Simulation summary

crystal	case	functional	remark	fluorine binding energy relative to the interstitial 5.3 Å inside amorphous SiO2, with the Fermi level at the Si0.75Ge0.25 valence band maximum (positive if bound) [eV]	F dissociation energy to an interstitial site 5.3 Å into a-SiO2, midgap EF of Si0.75Ge0.25 (positive if bound) [eV]
an O vacancy with added F near the interface of SiO2 on Si0.75Ge0.25(001) strained to Si	0.4 Å into the amorphous SiO2 from interface 1	HSE06	one site in one model; not checked against measurements	1.83	0.92